Simulation summary

HSE06 run on InLiK2P2 (Ibam, no. 72) finished: computed smallest direct gap = 2.11 eV, computed Eg^SOC = 2.07 eV
HSE06 run on ScCaF5 (C2/c, no. 15) finished: computed smallest direct gap = 8.97 eV, computed Eg^SOC = 8.97 eV
HSE06 run on AlInMgS4 (I-4, no. 82) finished: computed smallest direct gap = 3.71 eV, computed Eg^SOC = 3.57 eV
HSE06 run on CeFeP2O8 (P-3, no. 147) finished: computed smallest direct gap = 2.78 eV
HSE06 run on SnCr2Rb2Se6 (C2/m, no. 12) finished: computed smallest direct gap = 1.94 eV, computed Eg^SOC = 1.61 eV
HSE06 run on MnMgCl4 (R-3m, no. 166) finished: computed smallest direct gap = 5.54 eV
r2SCAN+rVV10 run on ScY2LaS6 (R3, no. 146) finished: computed smallest direct gap = 2.77 eV
HSE06 run on KNH2SO3 (Pbcm, no. 57) finished: computed smallest direct gap = 7.31 eV, computed Eg^SOC = 7.15 eV
HSE06 run on In2K2Sb2O (C2/m, no. 12) finished: computed smallest direct gap = 1.16 eV, computed Eg^SOC = 0.98 eV, computed smallest same-k valence-to-conduction gap with SOC = 1.10 eV
r2SCAN+U run on CrNb2O6 (C2/m) finished: computed smallest direct gap = 1.45 eV
HSE06 run on Rh2O3(II)-type Fe2O3 (Pbcn, no. 60) finished: computed smallest direct gap = 3.16 eV [experiment: Fe2O3 (corundum, R-3c): smallest direct gap 2.58 eV (photoelectrochemical spectral response)]
HSE06 run on TiBr2 (P-3m1, no. 164) finished: computed smallest direct gap = 2.81 eV
HSE06 run on V4NbTa3O20 (Pm, no. 6) finished: computed smallest direct gap = 3.50 eV, computed Eg^SOC = 3.46 eV, computed smallest same-k valence-to-conduction gap with SOC = 3.49 eV
HSE06 run on AgInTe2 (Pna21) finished: computed smallest direct gap = 1.07 eV, computed Eg^SOC = 0.82 eV, computed smallest same-k valence-to-conduction gap with SOC = 0.82 eV [experiment: AgInTe2 (I-42d): smallest direct gap 1.12 eV (300 K, absorption), band gap 1.0 eV (approximate)]
r2SCAN run on RhCeAs (Pnma, no. 62) finished: computed smallest direct gap = 0.14 eV
HSE06 run on Pb2FrCl5 (I4/mcm, no. 140) finished: computed smallest direct gap = 4.95 eV, computed Eg^SOC = 4.07 eV, computed smallest same-k valence-to-conduction gap with SOC = 4.28 eV
HSE06 run on Cu2BrCl3 (C2/m, no. 12) finished: computed smallest direct gap = 2.34 eV
HSE06 run on ErHo2Na3S6 (C2/m, no. 12) (remark: 4f levels left out) finished: computed smallest direct gap = 3.64 eV
HSE06 run on CrPO4 (Imma, no. 74) finished: computed smallest direct gap = 4.48 eV
HSE06 run on ZnCdCs2P2 (Ibam, no. 72) finished: computed smallest direct gap = 0.96 eV, computed Eg^SOC = 0.92 eV
r2SCAN run on WYb2O6 (P2/c, no. 13) finished: computed smallest direct gap = 0.56 eV, computed Eg^SOC = 0.36 eV
HSE06 run on WY2O6 (P4_2/mnm, no. 136) finished: computed smallest direct gap = 4.11 eV, computed Eg^SOC = 4.05 eV, computed smallest same-k valence-to-conduction gap with SOC = 4.05 eV
GW (G0W0@r2SCAN) run on SnGeO4 (Cmmm, no. 65) finished: computed smallest direct gap = 3.50 eV, quasiparticle renormalization factor Z at the VBM = 0.78, CBM quasiparticle weight Z = 0.84, computed Eg^SOC = 3.51 eV, computed smallest same-k valence-to-conduction gap with SOC = 3.51 eV
HSE06 run on SnBF5 (Cc, no. 9) finished: computed smallest direct gap = 6.09 eV, computed Eg^SOC = 5.80 eV, computed smallest same-k valence-to-conduction gap with SOC = 6.04 eV
HSE06 run on C10H14ClN5O4 (P2_1/m, no. 11) finished: computed smallest direct gap = 4.02 eV, computed Eg^SOC = 3.93 eV
HSE06 run on PaCe3Li3Se8 (R-3m, no. 166) finished: computed smallest direct gap = 1.61 eV
r2SCAN+rVV10 run on Rb3SiS3 (C2/m) finished: computed smallest direct gap = 3.35 eV
r2SCAN run on TlLuC2O6 (C2/c, no. 15) finished: computed smallest direct gap = 4.97 eV, computed Eg^SOC = 4.45 eV
HSE06 run on SrBeHf2N4 (Cmcm) finished: computed smallest direct gap = 1.87 eV, computed Eg^SOC = 1.54 eV, computed smallest same-k valence-to-conduction gap with SOC = 1.88 eV
HSE06 run on ScCuNaCl6 (C2, no. 5) finished: computed smallest direct gap = 2.97 eV
HSE06 run on NbRhO4 (P2/c, no. 13) finished: computed smallest direct gap = 2.16 eV, computed Eg^SOC = 1.96 eV
HSE06 run on Sn2Ni2TiZr (Pm, no. 6) finished: computed smallest direct gap = 0.57 eV, computed Eg^SOC = 0.57 eV, computed smallest same-k valence-to-conduction gap with SOC = 0.57 eV